DFT results

## ordered RuGe₀.₅Si₀.₅ (No. 123), Al_Ge defect, 1/8 substitution
PET-MAD-S 1.6 (machine-learned potential) results
substitution energy E_sub: -1.6 eV

## Pd₄Y₃ (No. 148)
DFT-PBEsol results
mean density of states in a window of roughly ±0.4 eV centred on EF: 0.517 states/eV per atom